formula	symmetry	system	functional	remark	result
GaAs (F-43m) with F on 3.12% of the As sites (6.9×10²⁰ cm⁻³)	-	periodic array of neutral dopants, at the undoped r2SCAN lattice, site symmetry mm2, no spin-orbit coupling	TASK on r2SCAN geometries	not checked against measurements; other states lie between the host-like edges	computed dopant-induced band-gap change ΔE$_g$ between host-derived band edges 0.162 eV
bare CoSi2(111), ending in a Si-Co-Si trilayer	-	ordered monolayer of the amine C6H7N (R-NH2 → RNH2*, R = phenyl)	optB88-vdW on rev-vdW-DF2 geometries	not checked against measurements; a small difference, which magnifies errors; at one density or more, not every molecule is bonded to the surface	grafting energy per additional molecule between grafting densities of 3.28 and 4.10 nm⁻² (negative = favourable) -0.6 eV
Mn on an Al site at the Σ9 (221)[1$\bar{1}$0] symmetric tilt grain boundary of CsCl-structured RuAl	-	solute on the Al site 1.7 Å away from the interface plane, boundary area of 0.80 nm² per solute atom	r2SCAN meta-GGA	not checked against measurements	solute binding energy relative to a substitutional site in bulk RuAl, negative if bound -0.03 eV
gaseous NF3	-	name: nitrogen trifluoride	binary-encounter-Bethe (BEB) theory on Hartree-Fock orbitals with an ωB97M-V threshold	this method missed its lab check	peak electron-impact total ionization cross section (TICS) 4.43 Å²
gas-phase reaction WH$_2$F$_4$ + H$_2$ → WH$_3$F$_3$ + HF	-	-	r2SCAN-D4//ωB97X-D3(BJ)	the same calculation in ωB97M-V missed its lab check on transition metals' reaction enthalpies	Δ$_r$H(298 K) 100.4 kJ mol⁻¹
clean (001)-oriented monoclinic HfO$_2$ surface	-	surface Hf atom (bonded to 7 O; 1.2 Å below the adsorbate-free surface's top heavy atom) beside reacted F2 (split into 2 × F (on Hf)), coverage = 0.95/nm2	PBEsol ΔSCF on r2SCAN+rVV10 geometries	its lab check passed, but had no case like this; the surface is metastable, as it has a lower form; its calibration, in a metal, may not carry over; other products may be lower; less sure for a transition metal in a compound	Hf 4f7/2 core ionization energy (relative to the vacuum level of the surface with no adsorbate, calibrated using one experimental peak) 21.65 eV
O-vacancy defect near the interface of an amorphous HfO$_2$ film on amorphous SiO$_2$ (model #2)	-	1.2 Å into the amorphous SiO2 from interface 1, total charge 0, reaction: Si-Si + H2O → Si-OH + H-Si	HSE06 hybrid DFT	one path at one site in one model; not checked against measurements	E$_a$ (forward) 2.15 eV; backward barrier 2.23 eV; reaction energy ΔE$_r$ (E$_{FS}$ − E$_{IS}$) -0.09 eV
an O vacancy with 2 N in place of 2 O beside it near the interface of orthorhombic Hf0.5Zr0.5O2(100) on amorphous Al2O3	-	0.0 Å into the amorphous Al2O3 from interface 1	HISS	one site in one model; a metastable level in HSE06; involves a charge at which two N have bonded as N2 or its anion; includes a wider rearrangement of the stack; the same calculation in HSE06 missed its lab check	ε(+5/+4) above the valence band of orthorhombic-phase Hf$_{0.5}$Zr$_{0.5}$O$_2$ 2.57 eV; ε(+4/+3) above the valence band of orthorhombic-phase Hf$_{0.5}$Zr$_{0.5}$O$_2$ 3.30 eV; ε(+3/+2) above the valence band of orthorhombic-phase Hf$_{0.5}$Zr$_{0.5}$O$_2$ 2.51 eV; ε(+2/+1) above the valence band of orthorhombic-phase Hf$_{0.5}$Zr$_{0.5}$O$_2$ 4.91 eV
ordered Hf$_{0.5}$Zr$_{0.5}$O$_2$	#7	W–La complex ($\mathrm{W_{Hf}}$–$\mathrm{La_{Hf}}$), polar orthorhombic phase, Hf and Zr in alternate (001) planes, charge -1, spin 1, about C1 symmetry, nucleus: O with 2 Zr at 2.08 to 2.34 Å, 1 W at 2.12 Å, 1 Hf at 2.21 Å and 1 O at 2.39 Å, 2.12 Å from the atom with the most spin	DD-PBE0 on HSE06 geometries	-	¹⁷O isotropic hyperfine coupling constant 0.88 MHz; electron–nuclear dipolar coupling constant T for ¹⁷O (A∥ = A$_{iso}$ + 2T) 2.29 MHz; ¹⁷O quadrupolar coupling constant C$_Q$ -2.85 MHz; net spin within the atom's Voronoi cell 0.048 electrons
(2×1)-reconstructed Ge(100) surface with each dimer atom capped by a single Cl	-	etch step (*Ge)2(*GeCl)GeCl + H2O(g) → (*Ge)2GeCl(OH) + *GeHCl (H2O breaking the Ge-Ge dimer bond), 1.28 nm² supercell	transition-state theory on HSE06-D3(BJ)//r2SCAN+rVV10 with a ωB97M-V cluster correction	r2SCAN+rVV10 missed its lab check on barriers	base-10 logarithm of the first-order rate constant in s⁻¹ for reaction of the adsorbed reactant at 25 °C -11.6; base-10 logarithm of the first-order rate constant in s⁻¹ for reaction of the adsorbed reactant at 250 °C -1.5; base-10 logarithm of the first-order rate constant in s⁻¹ for reaction of the adsorbed reactant at 600 °C 3.9
H$_2$PO$_4$⁻-induced splitting of the Si–N bond of the water-solvated silicon nitride cluster Si(NH$_2$)F$_2$-N(SiH$_3$)$_2$	-	3 additional explicit water molecules, 1 M etchant, associative mechanism	ωB97M-V/C-PCM//B3LYP-D4	this method missed its lab check; in ωB97M-V/SMD it lies below a neighboring minimum, so is no barrier from that side	Gibbs free energy of the fourth transition state (H transfer) relative to the separated reactants at 25 °C -41.4 kJ mol⁻¹
corundum (Al$_2$O$_3$)	-	Y–Hf complex ($\mathrm{Y_{Al}}$–$\mathrm{Hf_{Al}}$), charge +1, atom: Hf with 6 O at 1.99 to 2.09 Å, part of the defect	PBEsol ΔSCF on r2SCAN geometries	such values missed their lab check, which had only other elements; the frozen core may make Hf's shifts 10 to 20% too large	Hf 4f binding energy minus that of hafnium substituting for aluminum in charge state +1 -0.19 eV
dissociation of adsorbed CH$_3$CH$_2$I into adsorbed CH$_2$CH$_2$I and H on Cl-precovered Ir(111) (7.8 Cl atoms per nm²)	-	1.03 nm² surface supercell	harmonic transition-state theory on optB88-vdW//rev-vdW-DF2	the same calculation in rev-vdW-DF2 missed its lab check on clean surfaces' barriers; the barrier may be too high, as the path starts above the reactants' lowest state; the layer rearranges into a higher form than its reference, and a lower one may exist; the search may have missed a lower arrangement of the layer	log10 of the forward rate constant in s⁻¹ at 200 °C -0.3; log10 of the forward rate constant in s⁻¹ at 300 °C 1.9; log10 of the forward rate constant in s⁻¹ at 400 °C 3.5; lg(k$_{rev}$/s⁻¹) at 300 °C, site-normalised, unit coverages 11.0; log10 of the reactive uptake coefficient at 300 °C, excluding site blocking by the layer -10.7
the gas-phase ion-pair formation e⁻ + InF3(NHMe2) → InF2(NHMe2)⁺ + F⁻ + e⁻	-	-	CCSD(T)//ωB97X-D3(BJ)	not checked against measurements	thermochemical reaction threshold ΔE(0 K) 8.79 eV
bare θ-TaN(0001), ending in Ta	-	O atom (bonded to 3 Ta of the surface) of reacted HCOOH (split into CH2O (on Ta) and O (on Ta)), coverage = 1.12/nm2	r2SCAN+rVV10	the surface is metastable, as it has a lower form; other products may be lower	distance from O to the nearest surface Ta atom 2.00 angstrom; O-Ta bond length to surface (max) 2.14 angstrom; z coordinate relative to the highest non-hydrogen atom of the slab without adsorbate 1.2 angstrom
free-standing ($\bar{1}$11) slab of monoclinic (P21/c) ZrO$_2$ with 6 cation layers	-	clean surfaces, 1 substitutional Ce for Zr in a 44 Å² lateral cell, dopants at the film centre	one-shot HSE06 on r2SCAN+rVV10 orbitals and geometries	not checked against measurements; the k-mesh can miss a band edge	ionization energy of the surface with the higher vacuum level 7.58 eV; ionization potential (IP) at the face with the lower vacuum level 7.52 eV; electron affinity E$_{ea}$ of the termination with the higher vacuum energy 3.01 eV; electron affinity of the surface with the lower vacuum level 2.96 eV; computed band-gap energy (counting any surface states) 4.6 eV
Ge vacancy near the Ge/Si(001) interface with the Ge pseudomorphic	-	0.7 Å into the Ge from interface 1, at a site bonded to 2 Ge + 2 Si	HSE06 hybrid DFT	one site in one model	total spin magnetic moment (q = 0) 0.00 μ_B; d(Ge–Ge), shortest across the vacancy in the 0 charge state 2.82 angstrom
tetragonal (P42/nmc) Hf0.75Zr0.25O2 with Gd on 6.25% of the cation sites and compensating vacancies on 1.56% of the O sites	-	stress-free, one quasi-random Hf23Zr7Gd2O63 cell	r2SCAN+rVV10	-	mean Bader charge on Gd atoms 2.22 e; mean Bader charge on Hf atoms 2.74 e; mean Bader charge on Zr atoms 2.70 e; mean Bader charge on O atoms -1.37 e
clean GaP(110) with adsorbed MoO$_2$Cl$_2$	-	adsorbed without dissociation, 0.80/nm²	r2SCAN+rVV10	-	shortest bond from adsorbate Mo to surface P 2.63 angstrom; shortest bond from adsorbate O to surface Ga 2.13 angstrom; largest Δd(Mo-Cl) on adsorption 0.102 angstrom; largest Δd(Mo-O) on adsorption 0.055 angstrom
4H-SiC	P63mc	N on C's site next to N on C's site, in its lowest form at each charge	r2SCAN meta-GGA	the pair may not be bound; not checked against measurements	lowest diagonal component of the elastic dipole tensor in its principal axes, for charge state +2 and a Fermi level at the valence band edge (positive if it swells the crystal) -13.7 eV; second-largest principal value of the elastic dipole tensor P$_{ij}$ at q = +2 with the Fermi level at the valence band edge (positive sign for expansion) -4.1 eV; largest principal value of the elastic dipole tensor in charge state +2 with the Fermi level at the VBM (positive for lattice expansion) -3.4 eV
InAs	-	W at the In position, q = +1, S = 2/2, without phonon–carrier scattering, n$_{def}$ = 1×10²⁰ cm⁻³	HSE06 (partly with r2SCAN force constants) + T-matrix and Boltzmann transport	the same calculation in r2SCAN missed its lab check on dopants that give free carriers; leaves out scattering by the defect's spin or reorientation	mean phonon-defect scattering rate τ⁻¹ at 0.5 THz from the mass perturbation V$_M$ alone 0.022 ns⁻¹; mean phonon-defect scattering rate τ⁻¹ at 1 THz from the mass perturbation V$_M$ alone 0.84 ns⁻¹; mean phonon-defect scattering rate τ⁻¹ at 1.5 THz from the mass perturbation V$_M$ alone 19 ns⁻¹; mean phonon-defect scattering rate τ⁻¹ at 2 THz from the mass perturbation V$_M$ alone 8.6 ns⁻¹
a-In–Ga–Zn–O with cation ratio In:Ga:Zn = 3:1:1	-	In atom (bonded to 5 O at 2.04 to 2.48 Å), quenched sample no. 6, free of defects	LAK on r2SCAN geometries	such values missed their lab check, which had only other elements; a learned potential made the glass	indium-115 quadrupolar coupling C_Q -351 MHz
GaN	-	Mg–Mg complex ($\mathrm{Mg_{Ga}}$–$\mathrm{Mg_{Ga}}$), charge -1, spin 1/2, about Cs symmetry, nucleus: N with 3 Ga at 1.91 to 1.92 Å and 1 Mg at 2.06 Å, 3.2 Å from the atom with the most spin	HSE06 hybrid DFT	-	isotropic ¹⁴N hfcc 5.28 MHz; ¹⁴N anisotropic hyperfine constant b (A∥ = a + 2b) 3.69 MHz; C$_Q$(¹⁴N) -1.41 MHz; nuclear quadrupole coupling asymmetry η 0.22; net spin within the atom's Voronoi cell 0.068 electrons; PAW-sphere s spin population of the atom 0.003 electrons
GaSb:S (F-43m, [S] = 1.1×10²¹ cm⁻³, 6.25% of the Sb sublattice)	-	neutral dopant repeated periodically, cell clamped at the dopant-free r2SCAN+rVV10 lattice, SO coupling ignored	LAK on r2SCAN geometries	not checked against measurements; the band is ill-defined at some k-points	retained spectral weight (unfolded band, Fermi surface) 51 %; proportion of the band's wavefunction weight on S sites at E = E$_F$ 7.8 %; projected weight of the undoped band on the atom to be replaced, at the Fermi surface 3.4 %